DFT results

| formula | space group | system | theory | remark | result | measured |
|---|---|---|---|---|---|---|
| AlNb<sub>2</sub>Mo<sub>3</sub> intermetallic | Cmmm, orthorhombic | - | MACE-MPA-0 (machine-learned potential) | - | V/N 16.4 A^3/atom | - |
| SiN2 | Pa-3 | +1% uniaxial strain along [110] | PBEsol | without LO-TO splitting | ω<sub>max</sub>(Γ) 1019 cm-1 | - |
| cadmium mercury zinc sulfide CdHg<sub>3</sub>ZnS<sub>5</sub> | R3m, rhombohedral | - | Stillinger-Weber (force field) | - | bulk modulus K 75 GPa | - |
| Al4PN2Sb | P-4m2 | - | MACE-MPA-0 (machine-learned potential) | - | V/N 16.3 A^3/atom | - |
| alpha-germanium nitride | - | (11-20) plane strained biaxially by +2.4% | PBEsol | - | calculated band gap 1.92 eV | - |
| calcium silver selenide CaAg<sub>2</sub>Se<sub>4</sub> | I4<sub>1</sub>/a, tetragonal | - | PET-OMAD-S (machine-learned potential) | - | V/N 24.4 A^3/atom | - |
| Te<sub>4</sub>SbAs<sub>3</sub>I<sub>4</sub> | Cm, monoclinic | - | rVV10 | - | bulk modulus K 23 GPa | - |
| Sc<sub>3</sub>NiAl<sub>5</sub> intermetallic | P-62m, hexagonal | - | PBEsol | - | bulk modulus K 97 GPa | - |
| CaZnCN | P4/nmm | - | r2SCAN | - | DOS near E<sub>F</sub> (about ±0.2 eV) 0.220 states/eV per atom | - |
| CdAs<sub>2</sub> (cadmium diarsenide) | I4<sub>1</sub>22, tetragonal | - | HSE06 | - | calculated band gap 0.95 eV | band gap = 1.0 eV (approximate value, crystalline) |
| SrPbSSe | P4/mmm, tetragonal | - | HSE06 | - | V/N 28.6 A^3/atom | - |
| RbCaH<sub>2</sub>F | P4/mmm, tetragonal | - | PET-MAD-S 1.6+D3(BJ) (machine-learned potential) | without LO-TO splitting | ω<sub>max</sub>(Γ) 1201 cm-1 | - |